First-principles data

compound; case; functional; remark; result
pristine (100) face of MgO; ordered monolayer of C6H6O (R-OH → RO* + H*, R = phenyl, H* on a surface anion), grafting density 4.55 molecules/nm², 2 per simulation cell; rev-vdW-DF2; "this kind of calculation missed its lab check; such changes were mostly too negative; protons moved, so the layer isn't quite the equation's product"; work function change upon coating (vacuum level shift, no band bending) 0.84 eV
uncoated rutile-phase TiO2(110); ordered monolayer of the sulfonic acid C10H5F17O3S (R-SO3H → RSO3* + H*, R = 1H,1H,2H,2H-perfluorodecyl, H* on a surface anion), grafting density 2.61 molecules/nm², 1 per simulation cell; BEEF-vdW on rev-vdW-DF2 geometries; "this kind of calculation missed its lab check; sensitive to the slab's thickness; such changes were mostly too negative"; work function change upon coating (vacuum level shift, no band bending) -0.03 eV
pristine (10-10) face of GaN; ordered monolayer of the carboxylic acid C12H22O2 (R-COOH → RCOO* + H*, R = undec-10-enyl, H* on a surface anion), grafting density 3.04 molecules/nm², 1 per simulation cell; r2SCAN+rVV10 on rev-vdW-DF2 geometries; "this kind of calculation missed its lab check; such changes were mostly too negative"; work function change upon coating (vacuum level shift, no band bending) -1.09 eV
adsorbate-free Rh(111) surface; ordered monolayer of the phosphonic acid C10H6F17O3P (R-PO(OH)2 → RPO3H* + ½ H2, R = 1H,1H,2H,2H-perfluorodecyl), grafting density 2.3 molecules/nm², 1 per simulation cell; optB88-vdW on rev-vdW-DF2 geometries; "this kind of calculation missed its lab check; such changes were mostly too negative; noisy by about 0.05 eV"; coating-induced work function change -0.50 eV
adsorbate-free Ag(111) surface; ordered monolayer of the sulfonic acid C8H18O3S (R-SO3H → RSO3* + ½ H2, R = octyl), grafting density 4.63 molecules/nm², 1 per simulation cell; rev-vdW-DF2; "this kind of calculation missed its lab check; such changes were mostly too negative"; coating-induced work function change -1.07 eV
adsorbate-free Pt(111) surface; ordered monolayer of the carboxylic acid C11H5F17O2 (R-COOH → RCOO* + ½ H2, R = 1H,1H,2H,2H-perfluorodecyl), grafting density 3.75 molecules/nm², 1 per simulation cell; optB88-vdW on rev-vdW-DF2 geometries; "this kind of calculation missed its lab check; such changes were mostly too negative; noisy by about 0.05 eV"; coating-induced work function change 0.18 eV
bare tetragonal SrTiO3(001), TiO2-ended; ordered monolayer of C6H6O (R-OH → RO* + H*, R = phenyl, H* on a surface anion), grafting density 2.2 molecules/nm², 2 per simulation cell; rev-vdW-DF2; "this kind of calculation missed its lab check; such changes were mostly too negative"; work function change upon coating (vacuum level shift, no band bending) 0.10 eV
pristine (100) face of ZrN; ordered monolayer of the thiol C10H5F17S (R-SH → RS* + ½ H2, R = 1H,1H,2H,2H-perfluorodecyl), grafting density 2.73 molecules/nm², 2 per simulation cell; optB88-vdW on rev-vdW-DF2 geometries; "this kind of calculation missed its lab check; such changes were mostly too negative; noisy by about 0.05 eV"; coating-induced work function change 1.05 eV
adsorbate-free Au(111) surface; ordered monolayer of the phosphonic acid C12H24F3O3P (R-PO(OH)2 → RPO3H* + ½ H2, R = 12,12,12-trifluorododecyl), grafting density 3.92 molecules/nm², 2 per simulation cell; r2SCAN+rVV10 on rev-vdW-DF2 geometries; "this kind of calculation missed its lab check; such changes were mostly too negative; without the herringbone reconstruction"; coating-induced work function change 0.65 eV
adsorbate-free Co(0001) surface; ordered monolayer of the amine C10H6F17N (R-NH2 → RNH2*, R = 1H,1H,2H,2H-perfluorodecyl), grafting density 3.17 molecules/nm², 1 per simulation cell; optB88-vdW on rev-vdW-DF2 geometries; "this kind of calculation missed its lab check; such changes were mostly too negative; noisy by about 0.05 eV"; coating-induced work function change -1.32 eV
uncoated rutile-phase SnO2(110); ordered monolayer of the sulfonic acid C18H38O3S (R-SO3H → RSO3* + H*, R = octadecyl, H* on a surface anion), grafting density 3.11 molecules/nm², 2 per simulation cell; rev-vdW-DF2; "this kind of calculation missed its lab check; sensitive to the slab's thickness; such changes were mostly too negative"; work function change upon coating (vacuum level shift, no band bending) -1.26 eV
adsorbate-free Ir(111) surface; ordered monolayer of the amine C8H19N (R-NH2 → RNH2*, R = octyl), grafting density 4.49 molecules/nm², 2 per simulation cell; r2SCAN+rVV10 on rev-vdW-DF2 geometries; "this kind of calculation missed its lab check; such changes were mostly too negative"; coating-induced work function change -3.44 eV
adsorbate-free Ta(110) surface; ordered monolayer of the amine C10H6F17N (R-NH2 → RNH2*, R = 1H,1H,2H,2H-perfluorodecyl), grafting density 2.61 molecules/nm², 1 per simulation cell; optB88-vdW on rev-vdW-DF2 geometries; "this kind of calculation missed its lab check; such changes were mostly too negative; noisy by about 0.05 eV"; coating-induced work function change -1.39 eV
adsorbate-free Cu(100) surface; ordered monolayer of the thiol C11H25NS (R-SH → RS* + ½ H2, R = 11-aminoundecyl), grafting density 5.26 molecules/nm², 2 per simulation cell; optB88-vdW on rev-vdW-DF2 geometries; "this kind of calculation missed its lab check; without the metal adatoms that real thiolates bind; such changes were mostly too negative; noisy by about 0.05 eV"; coating-induced work function change -2.36 eV
clean h-La2O3(0001) surface; ordered monolayer of the thiol C8H18S (R-SH → RS* + H*, R = octyl, H* on a surface anion), grafting density 3.74 molecules/nm², 2 per simulation cell; BEEF-vdW on rev-vdW-DF2 geometries; "this kind of calculation missed its lab check; such changes were mostly too negative; includes a rearrangement of the surface"; work function change upon coating (vacuum level shift, no band bending) -0.32 eV
clean (-111) surface of monoclinic ZrO2; ordered monolayer of the sulfonic acid C10H5F17O3S (R-SO3H → RSO3* + H*, R = 1H,1H,2H,2H-perfluorodecyl, H* on a surface anion), grafting density 2.25 molecules/nm², 1 per simulation cell; r2SCAN+rVV10 on rev-vdW-DF2 geometries; "this kind of calculation missed its lab check; such changes were mostly too negative"; work function change upon coating (vacuum level shift, no band bending) -0.05 eV